Computed values

monoclinic NiCu2Sn4 in No. 12, (001) surface plane, 5.1 Å film / HSE12 / computed band gap: 0.00 eV
monoclinic TeSe2 in No. 5, 2D form, 3 layers / HISS / computed band gap: 2.24 eV
rhombohedral Hg4SrZn3O8 in No. 166 / r2SCAN meta-GGA / computed band gap: 1.26 eV
TaPt in Pmma, (001) surface, 19.9 Å film / rev-vdW-DF2 / computed band gap: 0.00 eV; vs measured: bulk TaPt (phase not stated): band gap = 0 eV (a metal, no gap)
Ag4Cu in R-3m / r2SCAN meta-GGA / computed band gap: 0.00 eV
monoclinic Al2S2Se in No. 12, 2D form, 4 layers / r2SCAN+D3(BJ) / computed band gap: 2.56 eV
orthorhombic Lu2S2Te in No. 71, (010) surface plane, 10.4 Å film / HISS / computed band gap: 3.19 eV
ScGaN2 in R-3m, (10-10) surface, 5.4 Å film / DFT (PBEsol) / computed band gap: 0.89 eV
tetragonal Ag3Cu2 in No. 99 / HSE06 hybrid DFT / computed band gap: 0.00 eV
tetragonal Ta4Mo in No. 87, (100) surface plane, 7.3 Å film / HSE06 hybrid DFT / computed band gap: 0.00 eV
orthorhombic SrScCuSeTe2 in No. 63, (110) surface plane, 11.9 Å film / HSE06 hybrid DFT / computed band gap: 1.52 eV
CsNiCl3-type rubidium cobalt trichloride, (11-20) surface plane, 6.9 Å film / HSE06 hybrid DFT (remark: doubtful: the cell's symmetry or starting geometry may have kept it from a lower structure) / computed band gap: 4.34 eV
orthorhombic ReAu5 in No. 38 / r2SCAN meta-GGA / computed band gap: 0.00 eV
Ti4IrAu in P4/mmm, (110) surface, 4.3 Å film / mTASK / computed band gap: 0.00 eV
monoclinic Rb3BAs2 in No. 15, (110) surface plane, 19.5 Å film / HISS / computed band gap: 1.88 eV
monoclinic Ru2PdNiGe4 in No. 6 / r2SCAN meta-GGA / computed band gap: 0.00 eV